Calculated properties

| Crystal | Space group | Case | Method | Remark | Result |
|---|---|---|---|---|---|
| Li2AuGa | F-43m | (001) top surface, current along [110], single crystal with fully diffuse surfaces | r²SCAN + a Boltzmann size-effect model | not checked against measurements; its bulk resistivity comes from a calculation that missed its lab check | electrical resistivity at T = 295 K for a square cross-section interconnect line with 5 nm width 26.4 μΩ cm; electrical resistivity at T = 295 K for a square cross-section interconnect line with 10 nm width 17.1 μΩ cm; electrical resistivity at T = 295 K for a square cross-section interconnect line with 20 nm width 12.6 μΩ cm |
| IGZO (InGaZnO₄) | P2/m | oxygen-site selenium, ordered-cation cell, O site, neighbours 2 Ga + 2 Zn, d_avg = 2.03 Å, M = 1 μB (q = +3), M = 0 μB (q = +2), metastable at q = +3 | DD-r²SCAN | one charge is never the lowest (negative U); such values missed their lab check | relaxation energy in charge state +3, from the equilibrium geometry of charge state +2 0.90 eV; mean number of phonons emitted (Huang–Rhys factor) on relaxing in charge state +3 from the charge +2 geometry 41; ħω_eff, charge state q = +3, along the +3/+2 configuration coordinate 17 meV; relaxation energy in charge state +2, from the equilibrium geometry of charge state +3 1.37 eV; mean number of phonons emitted (Huang–Rhys factor) on relaxing in charge state +2 from the charge +3 geometry 61; ħω_eff, charge state q = +2, along the +3/+2 configuration coordinate 19 meV |
| α-alumina | - | carbon interstitial, charge 0, atom: C with 1 O at 1.31 Å and 2 Al at 1.91 to 1.96 Å, part of the defect | PBEsol ΔSCF on r²SCAN geometries | such values missed their lab check; less sure, as charge may have moved towards the hole | ΔEB(C 1s) relative to C_Al (q = +1) -6.77 eV |
| B(NH₃) + Cl channel of gas-phase BCl(NH₃) dissociation | - | - | PBE0-D3(BJ)//ωB97X-D3(BJ) | not checked against measurements | bond dissociation energy D_0 4.88 eV |
| Zr(CH2)(CH3) adsorbed on Si-terminated ZrSi2(021) (axes c < a < b) | - | - | rev-vdW-DF2 | - | net Bader charge of the adsorbate -0.21 e; change in work function due to adsorption of one adsorbate per 0.92 nm² -0.47 eV; highest harmonic wavenumber of the adsorbate 2982 cm-1 |
| amorphous In-Zn oxide (In:Zn = 1:3) | - | Zn atom (bonded to 3 O; to 4 O without the defect; 1.54 Å from the defect) at an O vacancy (charge 0; the missing O was bonded to 4 Zn; nearest metals Zn at 1.5 Å, Zn at 1.9 Å, Zn at 2.2 Å, Zn at 2.3 Å and Zn at 3.3 Å) | r²SCAN | such values missed their lab check; a learned potential made the glass; includes a lasting rearrangement of the glass | C_Q(⁶⁷Zn) 17.5 MHz; asymmetry parameter of the nuclear quadrupole interaction 0.15 |
| bare W(110) | - | O atom (in CH3O2S; bonded to S, and to W of the surface; one of 2 alike) of reacted MeSO3H (split into CH3O2S (on W) and OH (on W)), coverage 0.88 per nm² | PBEsol ΔSCF on r²SCAN+rVV10 geometries | its lab check passed, but had no case like this; other products may be lower | O 1s BE (vs. EF, one-point calibration to experiment) 531.51 eV |
| the reaction CH3C(CH)O* → CH3CCH* + O* on Ni/Si-terminated NiSi(111) | - | - | rev-vdW-DF2 | not checked against measurements | ΔE_rxn (species adsorbed separately) -0.78 eV |
| 4H-SiC | P63mc | C on Si's site next to F on C's site, in its lowest form at each charge | r²SCAN | not checked against measurements | Ω_rel for q = +1 with EF at the valence-band maximum -2.5 Å³; Ω_rel for q = +1 with EF at the conduction-band minimum -2.2 Å³; sensitivity of the defect formation energy to biaxial tensile strain in the (001) plane, charge state +1, electron chemical potential at the VBM -26 meV/%; lowest slope of formation energy vs. tensile strain among defect orientations, uniaxial stress along [100], charge +1, Fermi level at the valence band maximum -38 meV/%; upper limit over orientations of the formation energy vs. tensile strain slope, uniaxial stress along [100], charge +1, Fermi energy at the valence band edge 44 meV/% |
| a-Si:H with 10 at.% H (H₁₂Si₁₀₈ model) | - | reaction Si-Si + HF → Si-F + H-Si of one molecule with one Si-Si bond, at one 2.43 Å bond picked for a low product, with the attacked Si bonded to 4 Si, and the leaving Si to 4 Si at angles of 62°, 91° and 119° to the bond | r²SCAN+rVV10 | this method missed its lab check on reaction energies; a learned potential made the glass; some cells of the glass have a lower form | reaction energy relative to the gas-phase molecule and the pristine glass (negative = exothermic) -2.29 eV |
| reaction P2* → 2 P* on Al-terminated γ-TiAl(110) | - | - | optB88-vdW//rev-vdW-DF2 | the same calculation in rev-vdW-DF2 missed its lab check | transition-state energy relative to the adsorbed reactant 0.48 eV |
| isolated neutral O–Hg atom pair | - | lowest electronic state identified | scalar-relativistic r²SCAN | - | HOMO eigenvalue at an interatomic distance of 0.5 Å -6.67 eV; HOMO eigenvalue at an interatomic distance of 0.6 Å -6.21 eV; HOMO eigenvalue at an interatomic distance of 0.7 Å -5.96 eV; HOMO eigenvalue at an interatomic distance of 0.8 Å -5.68 eV; HOMO eigenvalue at an interatomic distance of 0.9 Å -5.49 eV; HOMO eigenvalue at an interatomic distance of 1 Å -5.50 eV |
| CH3NCCH2 adsorbed on Si-terminated MnP-type RhSi(011) (axes b < a < c) | - | - | optB88-vdW//rev-vdW-DF2 | the same calculation in rev-vdW-DF2 missed its lab check | adsorption energy E_ads (negative = bound) -2.18 eV; formation energy relative to CH₄(g), NH₃(g) and H₂(g) 2.84 eV |
| MoO₂Cl₂* → MoO₂Cl* + Cl* on Mo(110) already carrying 14.3 × 10¹⁴ Zn adatoms/cm² | - | slab cell with a surface area of 1.12 nm² | harmonic transition-state theory on rev-vdW-DF2 | this method missed its lab check on clean surfaces' barriers; may be too fast, as any rise to the separated fragments isn't counted | log10 kf(200 °C) in s⁻¹ 10.9; log10 kf(300 °C) in s⁻¹ 11.3; log10 kf(400 °C) in s⁻¹ 11.5; log10 of the reactive uptake coefficient per gas-surface collision at T = 300 °C 0.0 |
| reactant complex of the gas-phase abstraction Rh(C2H4)2(acac) + H → Rh(CH3C(O)CHC(CH2)O)(C2H4)2 + H2 | - | doublet; acac: acetylacetonate | ωB97X-D3(BJ) | - | interatomic distance R(C-H) for the bond cleaved during the reaction 1.10 Å; MBO of the C–H bond that breaks in the reaction 0.96; interatomic distance for the H-H bond made in the reaction 4.45 Å; MBO(H–H) for the bond made in the reaction 0.00 |
| perovskite PdLaO₃ | - | r²SCAN meta-GGA geometry, axes labelled b, a, c from longest to shortest | HSE06 | - | areal ballistic conductance for transport normal to the (001) plane 0.477 ×10¹⁵ S/m²; areal ballistic conductance for transport normal to the (100) plane 0.513 ×10¹⁵ S/m²; areal ballistic conductance for transport normal to the (010) plane 0.174 ×10¹⁵ S/m²; areal ballistic conductance for transport normal to the (110) plane 0.423 ×10¹⁵ S/m²; areal ballistic conductance for transport normal to the (101) plane 0.417 ×10¹⁵ S/m²; areal ballistic conductance for transport normal to the (011) plane 0.400 ×10¹⁵ S/m² |
| CHCHCH adsorbed on Al/Ni-terminated NiAl(110) | - | - | rev-vdW-DF2 | - | net Bader charge of the adsorbate -1.63 e; change in work function due to adsorption of one adsorbate per 0.94 nm² -0.39 eV; highest harmonic wavenumber of the adsorbate 2975 cm-1 |
| gas-phase dissociative electron attachment e⁻ + CuCl(PMe3) → Cu(PMe3) + Cl⁻ | - | - | PBE0-D3(BJ)//ωB97X-D3(BJ) | not checked against measurements | thermochemical reaction threshold ΔE(0 K) 1.57 eV |
| gaseous ZnCpEt⁻ | - | doublet, rearranged, anion of: (cyclopentadienyl)(ethyl)zinc | ωB97X-D3(BJ) | the ion is at best metastable | ZPE 3.971 eV |
| Pd₂Nb | Immm | structure optimized with r2SCAN, axes chosen so that c > b > a | PBEsol + Boltzmann transport with a constant mean free path | not checked against measurements | transverse Lorentz-force magnetoresistance Δρ/ρ (mean over three axes, B × MFP = 100 T nm) 0.43 %; transverse Lorentz-force magnetoresistance Δρ/ρ (mean over three axes, B × MFP = 1000 T nm) 18 %; longitudinal orbital magnetoresistance Δρ/ρ at Bℓ = 100 T nm, averaged over three axes 0.41 %; longitudinal orbital magnetoresistance Δρ/ρ at Bℓ = 1000 T nm, averaged over three axes 14 % |
| monoclinic ZrO2 | P21/c | S on O's site, on the O site with 3 Zr neighbours at a mean 2.09 Å, net spin 0 μB at charge +4 and 1 μB at charge +3 | r²SCAN | it has rearranged away from the named sites; one charge is never the lowest (negative U); one vibration describes it poorly; such values missed their lab check | mean number of phonons emitted (Huang–Rhys factor) on relaxing in charge state +4 from the charge +3 geometry 32; ħω_eff, charge state q = +4, along the +4/+3 configuration coordinate 65 meV; mean number of phonons emitted (Huang–Rhys factor) on relaxing in charge state +3 from the charge +4 geometry 64; ħω_eff, charge state q = +3, along the +4/+3 configuration coordinate 24 meV; 0 K emission peak width (FWHM) for capture of a CBM electron by the +4 charge state 0.45 eV |
| single Mg dopant replacing a host atom 1.2 Å under the Rh(110) surface | - | - | rev-vdW-DF2 | - | vertical position of Mg above the clean surface's outermost atoms -1.12 Å; off-center displacement of Mg 0.08 Å; Mg–Rh nearest-neighbour distance 2.64 Å; net charge on magnesium (Bader partitioning) 1.51 e; largest atomic displacement in the host lattice 0.07 Å |
| gas-phase dissociation AlMeCl → AlCl + CH3 | - | - | ωB97M-V//ωB97X-D3(BJ) | not checked against measurements | bond dissociation energy D_0 1.32 eV |
| the Si adatom on Pd-terminated Fe2P-type Pd2Si(10-11) | - | ideal cut, lowest-energy termination | r²SCAN | not checked against measurements; the crystal distorts easily, so it may depend on the cell; the path runs obliquely to this direction | imaginary frequency at the top of the migration barrier across [010], given as a positive number 1.3 THz |